* Mn2FeMoO6 [R3]: r2SCAN meta-GGA (remark: doubtful) E_form -1.88 eV/atom
* KGaGeSe3S [P1]: DFT (PBEsol) E_form -0.65 eV/atom
* CaMg3Ge8 [R-3m]: vdW-DF2 E_form -0.14 eV/atom
* Mg5CdS2Se2Te2 [P1]: PET-OMAD-S (machine-learned potential) E_form -1.03 eV/atom